DFT results

BaRuIrO6 in P312, 193Ir Mössbauer spectrum by r²SCAN → iridium isomer shift referenced to metallic iridium -0.06 mm/s
monoclinic CdCl<sub>2</sub>·2H<sub>2</sub>O in C2/m, monoclinic by r2SCAN+rVV10 → Cl 3p electron count per atom (filled states) 5.7, occupied Cl 3p band centre relative to the VBM -1.21 eV
tetragonal AgBr<sub>3</sub>H<sub>4</sub>N in P-4m2, tetragonal by r²SCAN → E<sub>f</sub> -0.5 eV per atom
orthorhombic Ga<sub>4</sub>IrY in Pmma, orthorhombic by r²SCAN → volume-normalized absorption cross section of a small nanosphere in water (400–700 nm) 10 μm²/μm³, volume-normalized absorption cross section of a small nanosphere in water (700–1350 nm) 2.8 μm²/μm³
rhombohedral Hf<sub>4</sub>MgTe<sub>8</sub> in R-3m, rhombohedral by r2SCAN+rVV10 → spectral width of the indefinite-permittivity range 0.17 eV, average interband contribution to Im(ε) in the 800–2500 nm range 6.1
tetragonal Ag<sub>4</sub>IrSc<sub>5</sub> in P4/mmm, tetragonal by r²SCAN → 11 component of the elastic stiffness tensor in Voigt notation 119 GPa, 12 component of the elastic stiffness tensor in Voigt notation 96.6 GPa, 13 component of the elastic stiffness tensor in Voigt notation 86.5 GPa, 33 component of the elastic stiffness tensor in Voigt notation 126 GPa, 44 component of the elastic stiffness tensor in Voigt notation 53.2 GPa, 66 component of the elastic stiffness tensor in Voigt notation 43.8 GPa
Fe4NiIr2 in C2/c by HSE → theoretical bandgap 0.0 eV
monoclinic Br<sub>4</sub>InK<sub>2</sub>Na in P2/m, monoclinic by r2SCAN+rVV10 → energy above hull (E<sub>hull</sub>) 42 meV/atom, cohesion energy 3.03 eV per atom, crystallographic density D<sub>x</sub> 3.37 g/cc
orthorhombic Ba<sub>2</sub>GaS<sub>5</sub>Sb in Pnma, orthorhombic by r2SCAN+rVV10 → mean Bader charge on barium atoms 1.52 e, mean Bader charge on gallium atoms 1.23 e, mean Bader charge on antimony atoms 1.28 e, mean Bader charge on sulfur atoms -1.11 e
orthorhombic AuSe<sub>3</sub>TlU in Cmcm, orthorhombic by HSE → theoretical smallest direct band-gap energy E<sub>g</sub>,dir 1.93 eV
cubic Cs<sub>2</sub>F<sub>6</sub>InTl in Fm-3m, cubic by r²SCAN → energy above hull (E<sub>hull</sub>) 0.0 meV/atom, cohesion energy 3.88 eV per atom, crystallographic density D<sub>x</sub> 5.49 g/cc, energy of formation including the spin-orbit interaction -2.752 eV per atom
Mn2NbV3(PO4)6 in P1 by r2SCAN+U → net magnetic moment μ 0.0 μB/atom